When Co_i in 2H-aluminum nitride is calculated with DD-RSH-CAM, the Co–N nearest-neighbour bond length for charge +2 is 2.03 Å, the Co–N nearest-neighbour bond length for charge +1 is 2.09 Å and the Co–N nearest-neighbour bond length for charge -2 is 2.02 Å.
We ran DD-RSH-CAM on Co_Sc in ordered Sc0.125Al0.875N (Cm, no. 8) (ordered phase of the alloy) and found that its Co–N nearest-neighbour bond length for charge -1 is 2.02 Å and its displacement of Co from the lattice site in charge state -1 is 0.05 Å.